DFT results

the dissociation of SiCl4* into SiCl3* and Cl* on the Si-terminated C54 TiSi2(111) surface precovered with 5.9 I atoms/nm² (slab area 1.36 × 10⁻¹⁴ cm² per cell) was studied in rev-vdW-DF2 (remark: this method missed its lab check on clean surfaces' barriers; the layer has a lower arrangement that the search missed; the barrier may be too high, as the path starts above the reactants' lowest state; the layer rearranges into a higher form than its reference, and a lower one may exist; DFT didn't follow the whole path), where its activation energy (E_a) relative to the adsorbed reactant state equals 1.84 eV, its apparent activation barrier, referenced to the gas-phase reactant equals 1.44 eV and its transition-state energy relative to that on the clean surface, both referenced to the gas phase equals 1.22 eV.
RhCl(CO)(a) → Rh(CO)(a) + Cl(a) on the Rh(100) facet was studied in rev-vdW-DF2 (remark: this method missed its lab check), where its activation energy (E_a) relative to the adsorbed reactant state equals 0.15 eV.